Computed values

With HSE, we obtain for In3Al2As5 in R3m (+3% uniaxial strain along [0001]) a computed bandgap energy of 0.75 eV.